First-principles data

SrPd2As2 (I4/mmm), r2SCAN structure by r²SCAN => product of bulk resistivity and electron mean free path for current along a, with constant mean free path 17.7 ×10⁻¹⁶ Ω m², product of bulk resistivity and electron mean free path for current along c, with constant mean free path 11.1 ×10⁻¹⁶ Ω m², constant-mean-free-path ρλ (harmonic mean over the three principal axes) 14.8 ×10⁻¹⁶ Ω m²
cuprostibite (dicopper antimonide) by r2SCAN + spin-orbit coupling (remark: not checked against measurements) => product of bulk resistivity and electron mean free path for current along a, with constant mean free path 11.0 ×10⁻¹⁶ Ω m², product of bulk resistivity and electron mean free path for current along c, with constant mean free path 15.0 ×10⁻¹⁶ Ω m², product of bulk resistivity and electron mean free path, averaged over current directions, with constant mean free path 12.0 ×10⁻¹⁶ Ω m²
cubic zirconium carbide, r2SCAN-relaxed structure by r2SCAN + spin-orbit coupling => ρ₀λ product (constant mean free path approximation) 33.6 ×10⁻¹⁶ Ω m²
FeB-type PtY (Pnma), relaxed using the r2SCAN functional, b the shortest axis and a the longest by r2SCAN + spin-orbit coupling => product of bulk resistivity and electron mean free path for current along a, with constant mean free path 16.1 ×10⁻¹⁶ Ω m², product of bulk resistivity and electron mean free path for current along b, with constant mean free path 15.2 ×10⁻¹⁶ Ω m², product of bulk resistivity and electron mean free path for current along c, with constant mean free path 29.6 ×10⁻¹⁶ Ω m², constant-mean-free-path ρλ (harmonic mean over the three principal axes) 18.6 ×10⁻¹⁶ Ω m²
GaPtLi₂ (F4̄3m) by TASK (remark: not checked against measurements) => ρ₀λ product (constant mean free path approximation) 8.71 ×10⁻¹⁶ Ω m²
rock-salt NbC (Fm-3m) by RPBE (remark: not checked against measurements) => ρ₀λ product (constant mean free path approximation) 7.26 ×10⁻¹⁶ Ω m²
rhodium triphosphide (Im3̄), r2SCAN-relaxed structure by HSE (remark: its Fermi surface is small, so slight doping could change this greatly) => ρ₀λ product (constant mean free path approximation) 1040 ×10⁻¹⁶ Ω m²
SrIn3 (P63/mmc), r2SCAN structure by GGA-PBEsol => product of bulk resistivity and electron mean free path for current along a, with constant mean free path 16.9 ×10⁻¹⁶ Ω m², product of bulk resistivity and electron mean free path for current along c, with constant mean free path 10.1 ×10⁻¹⁶ Ω m², constant-mean-free-path ρλ (harmonic mean over the three principal axes) 13.8 ×10⁻¹⁶ Ω m²
TlLu₃C (Pm3̄m), r2SCAN-relaxed structure by GGA-PBEsol (remark: its Fermi surface is small, so slight doping could change this greatly) => ρ₀λ product (constant mean free path approximation) 215 ×10⁻¹⁶ Ω m²
Cu₂HfP₂ (P3̄m1), r2SCAN-relaxed structure by GGA-PBEsol => product of bulk resistivity and electron mean free path for current along a, with constant mean free path 43.3 ×10⁻¹⁶ Ω m², product of bulk resistivity and electron mean free path for current along c, with constant mean free path 30.9 ×10⁻¹⁶ Ω m², constant-mean-free-path ρλ (harmonic mean over the three principal axes) 38.2 ×10⁻¹⁶ Ω m²
Ba2Cd3Bi4 (Cmce), r2SCAN structure, axes a < c < b by HSE (remark: without dispersion, so weakly bound layers or chains may lie too far apart) => product of bulk resistivity and electron mean free path for current along a, with constant mean free path 19.9 ×10⁻¹⁶ Ω m², product of bulk resistivity and electron mean free path for current along b, with constant mean free path 145 ×10⁻¹⁶ Ω m², product of bulk resistivity and electron mean free path for current along c, with constant mean free path 65.3 ×10⁻¹⁶ Ω m², constant-mean-free-path ρλ (harmonic mean over the three principal axes) 41.4 ×10⁻¹⁶ Ω m²
Ir₃La₂Ge₅ (Ibam), structure optimized with r2SCAN, axes chosen so that b > a > c by GGA-PBEsol => product of bulk resistivity and electron mean free path for current along a, with constant mean free path 32.7 ×10⁻¹⁶ Ω m², product of bulk resistivity and electron mean free path for current along b, with constant mean free path 33.4 ×10⁻¹⁶ Ω m², product of bulk resistivity and electron mean free path for current along c, with constant mean free path 29.4 ×10⁻¹⁶ Ω m², constant-mean-free-path ρλ (harmonic mean over the three principal axes) 31.8 ×10⁻¹⁶ Ω m²
1T-titanium ditelluride (P3̄m1), r2SCAN-relaxed structure by r²SCAN (remark: without dispersion, so weakly bound layers or chains may lie too far apart; the lattice has imaginary phonons at 295 K in one or more functionals) => product of bulk resistivity and electron mean free path for current along a, with constant mean free path 27.8 ×10⁻¹⁶ Ω m², product of bulk resistivity and electron mean free path for current along c, with constant mean free path 198 ×10⁻¹⁶ Ω m², constant-mean-free-path ρλ (harmonic mean over the three principal axes) 39.0 ×10⁻¹⁶ Ω m²
Ga₂Y (P6/mmm), r2SCAN-relaxed structure by GGA-PBEsol (remark: the lattice has imaginary phonons at 295 K in one or more functionals) => product of bulk resistivity and electron mean free path for current along a, with constant mean free path 13.7 ×10⁻¹⁶ Ω m², product of bulk resistivity and electron mean free path for current along c, with constant mean free path 17.4 ×10⁻¹⁶ Ω m², constant-mean-free-path ρλ (harmonic mean over the three principal axes) 14.8 ×10⁻¹⁶ Ω m²
NbPSe (Immm), crystal structure from r²SCAN, cell edges a, b, c in order of increasing length by r2SCAN + spin-orbit coupling => product of bulk resistivity and electron mean free path for current along a, with constant mean free path 21.0 ×10⁻¹⁶ Ω m², product of bulk resistivity and electron mean free path for current along b, with constant mean free path 19.6 ×10⁻¹⁶ Ω m², product of bulk resistivity and electron mean free path for current along c, with constant mean free path 39.8 ×10⁻¹⁶ Ω m², constant-mean-free-path ρλ (harmonic mean over the three principal axes) 24.2 ×10⁻¹⁶ Ω m²
ScAu2 (I4/mmm), r2SCAN structure by HSE => product of bulk resistivity and electron mean free path for current along a, with constant mean free path 15.7 ×10⁻¹⁶ Ω m², product of bulk resistivity and electron mean free path for current along c, with constant mean free path 20.0 ×10⁻¹⁶ Ω m², constant-mean-free-path ρλ (harmonic mean over the three principal axes) 16.9 ×10⁻¹⁶ Ω m²